DFT results

* Ge (Fd-3m, No. 227), Sn_Ge at the ISF on the (111) plane, q = 0, with respect to the same defect in the bulk: r2SCAN (VASP) (remark: not checked against measurements) relative energy of the site with local hexagonal stacking at a distance of 0.4 Å from the middle of the fault -0.047 eV, relative energy of the site with local hexagonal stacking at a distance of 2.9 Å from the middle of the fault -0.032 eV, relative energy of the site with local cubic stacking at a distance of 3.7 Å from the middle of the fault -0.012 eV, relative energy of the site with local cubic stacking at a distance of 10.3 Å from the middle of the fault -0.001 eV